Computed values

[GLLB-SC] HfSiO₄ (F4̄3m) (remark: doubtful): hole effective mass (harmonic mean over directions) = 2.614 m_0
[PBE] GeSiN₂O (Cm), +1.5% uniaxial strain along [010] (remark: doubtful): hole effective mass (harmonic mean over directions) = 2.676 m_0
[LAK] MgCd2SnO4 (Amm2), +1% uniaxial strain along [010]: hole effective mass (harmonic mean over directions) = 0.699 m_0
[PBEsol] CdSO₄ (Cmcm), on the lattice of MgSO4: hole effective mass (harmonic mean over directions) = 1.264 m_0
[LDA] Sr₂HfTiO₆ (Amm2), +2% biaxial strain in the (001) plane, other dimensions held: hole effective mass (harmonic mean over directions) = 1.605 m_0
[GLLB-SC] In₂Al₃BN₆ (Cm) (remark: doubtful): hole effective mass (harmonic mean over directions) = 0.785 m_0
[PBE] CaCdSbI (Pmm2), at 1 GPa (remark: doubtful): hole effective mass (harmonic mean over directions) = 1.987 m_0
[rev-vdW-DF2] Sn₄SSe₇ (P3m1) (remark: doubtful: the gap is so narrow that the bands may be inverted): hole effective mass (harmonic mean over directions) = 0.506 m_0
[LDA] ZrGeSi₂O₈ (P2/m), -2% biaxial strain in the (100) plane: hole effective mass (harmonic mean over directions) = 1.694 m_0
[PBEsol] beta-Si₃N₄, at 9 GPa: hole effective mass (harmonic mean over directions) = 0.985 m_0
[LDA] BiSbSe2Te (R3m) (remark: doubtful: the gap is so narrow that the bands may be inverted): hole effective mass (harmonic mean over directions) = 0.069 m_0
[PBE] MgZnO₂ (Pmmn), +1.2% uniaxial strain along [001]: hole effective mass (harmonic mean over directions) = 1.348 m_0, E_strained − E_unstrained = 0.932 meV per atom, axial stress under uniaxial loading (tensile positive) = 2.668 GPa
[PBEsol] β-cristobalite SiO₂ (Fd3̄m), at 3 GPa (remark: doubtful): hole effective mass (harmonic mean over directions) = 1.524 m_0
[vdW-DF2] HfZrO₄ (Pmmn), +2.25% shear strain between [100] and [001] (remark: doubtful): hole effective mass (harmonic mean over directions) = 1.727 m_0
[PBEsol+U] CuCrO2 (C2/m), +1% biaxial strain in the (001) plane (remark: doubtful): hole effective mass (harmonic mean over directions) = 1.881 m_0
[PBE] wurtzite MgTe, -0.5% biaxial strain in the (0001) plane: hole effective mass (harmonic mean over directions) = 0.456 m_0, E_strained − E_unstrained = 0.339 meV per atom, average in-plane stress (tensile positive) = -0.301 GPa
[PBEsol] GeSiO₄ (Cmmm), on the lattice of SnSiO4: hole effective mass (harmonic mean over directions) = 1.397 m_0
[PBEsol] Cd₄Si₃GeN₈ (P1), on the lattice of Zn4Si3GeN8: hole effective mass (harmonic mean over directions) = 1.017 m_0
[PBE] Lu₂ScAlO₆ (P6̄m2): hole effective mass (harmonic mean over directions) = 1.617 m_0
[PBE] CdZnIn4O8 (F-43m), -0.75% uniaxial strain along [001] (remark: doubtful): hole effective mass (harmonic mean over directions) = 2.905 m_0
[PBEsol] Pb2SSe, sheet (remark: doubtful): hole effective mass (harmonic mean over directions) = 0.158 m_0
[LDA] ScAlN2 (P4/mmm), -1.6% biaxial strain in the (110) plane: hole effective mass (harmonic mean over directions) = 0.238 m_0, E_strained − E_unstrained = 8.180 meV per atom, average in-plane stress (tensile positive) = -8.786 GPa
[mBJ] ZnIn6SiN8 (P3m1): hole effective mass (harmonic mean over directions) = 0.405 m_0
[PBEsol] ScGaGeSiO₇ (P1), -3% biaxial strain in the (001) plane: hole effective mass (harmonic mean over directions) = 1.503 m_0, E_strained − E_unstrained = 15.44 meV per atom, average in-plane stress (tensile positive) = -7.434 GPa
[LDA] InGaSSe (P3m1), +1.5% biaxial strain in the (0001) plane (remark: doubtful: the gap is so narrow that the bands may be inverted): hole effective mass (harmonic mean over directions) = 0.109 m_0
[PBEsol] Zn₂SSe (P3m1), +1% biaxial strain in the (0001) plane: hole effective mass (harmonic mean over directions) = 0.330 m_0, E_strained − E_unstrained = 1.598 meV per atom, average in-plane stress (tensile positive) = 1.378 GPa
[LDA] MgZn₂S₃ (Imm2): hole effective mass (harmonic mean over directions) = 0.438 m_0
[PBE] rutile GeO₂ (P4₂/mnm), +1.6% uniaxial strain along [100], other dimensions held: hole effective mass (harmonic mean over directions) = 1.436 m_0, E_strained − E_unstrained = 1.851 meV per atom, axial stress under uniaxial loading (tensile positive) = 3.926 GPa
[PBE] Ta₂O₅ (Cmmm): hole effective mass (harmonic mean over directions) = 2.119 m_0
[PBEsol] AuCNS (P6₃mc): hole effective mass (harmonic mean over directions) = 0.581 m_0
[PBEsol] MgCaAl₄O₈ (F4̄3m) (remark: doubtful): hole effective mass (harmonic mean over directions) = 3.568 m_0
[PBE] cubic K₃Bi (remark: doubtful): hole effective mass (harmonic mean over directions) = 0.173 m_0